First-principles data

With a learned potential, at 300 K with vibrations, on a structure that the potential relaxed and DFT didn't, we obtain for LuFe<sub>2</sub>B<sub>6</sub> (Immm) a volume at 300 K with vibrations by a learned potential of 8.72 Å³ per atom. With r2SCAN+rVV10, we obtain for SrZnSb<sub>2</sub> (P4/nmm) a formation energy of -0.7 eV/atom. Calculations on InCl (Fm-3m) with HSE06 yield a calculated least direct gap of 1.92 eV. Calculations on Li<sub>2</sub>Cd<sub>3</sub>SiAs<sub>4</sub> (P-42m) (start: r²SCAN) with G0W0 from r2SCAN yield a least direct gap by G0W0 from r2SCAN of 0.97 eV and an excess of the least direct gap over the band gap by G0W0 from r2SCAN of 0.00 eV. Calculations on BaMg<sub>2</sub>PdH<sub>8</sub> (P-3m1) with r2SCAN+rVV10 yield a calculated band gap of 0.0 eV. With r2SCAN, we obtain for BiScO<sub>4</sub> (I4<sub>1</sub>md) a calculated band gap of 0.4 eV. Calculations on ordered GeTe<sub>0.5</sub>Se<sub>0.5</sub> (R3m) (gap: G0W0, wavelength: 1064, thickness: 500) with r2SCAN with independent particles and G0W0's gap, where absorption reaches 1 per μm (remark: by direct transitions alone, 0.54 eV above the indirect gap) yield a photon energy at which absorption reaches 1 per μm of 1.14 eV. Calculations on Ba<sub>2</sub>Mg<sub>3</sub>GeSb<sub>2</sub> (P6<sub>3</sub>/mmc) with r2SCAN yield a calculated band gap of 0.6 eV. Calculations on Li<sub>3</sub>VO<sub>4</sub> (I-42m) (temperature: 900, carriers: electrons, doping: 19) with AMSET in r2SCAN with spin-orbit coupling yield a mobility of electrons at 900 K by AMSET of 0 cm²/(V s), a Seebeck coefficient with 10¹⁹ electrons per cm³ at 900 K by AMSET of -700 μV/K and a peak power factor with electrons at 900 K by AMSET of 0.7 μW/(cm K²). With r2SCAN, we obtain for Lu<sub>3</sub>CuSiS<sub>7</sub> (P6<sub>3</sub>) an electronic permittivity of 6.96, a lowest optical vibration at Γ of 40 cm⁻¹, a highest vibration at Γ, with the longitudinal shift of 559 cm⁻¹ and a mean frequency of the polar vibrations of 139 cm⁻¹. Calculations on In2TaSe2 (R3m) with rev-vdW-DF2 yield a formation energy of -0.5 eV/atom. With r2SCAN, we obtain for BaSi<sub>2</sub>O<sub>5</sub> (Pmn2<sub>1</sub>) (spin-restricted) a density of 3.75 g/cm³ and a cohesive energy of 6.37 eV/atom. When BaSi2O5 (sanbornite (β, orthorhombic), Pnma) is measured, the density is 3.7 g/cm³.